Calculated properties

Formula, Symmetry, System, Functional, Computed minimum vertical band gap [eV]
BiLi2SbO6, R3, constrained to the Li2BiAsO6 lattice, DFT-PBEsol, 2.110
beta-Ge3N4, -, "+3% [0001] uniaxial strain, lateral dimensions fixed", DFT-PBE, 1.334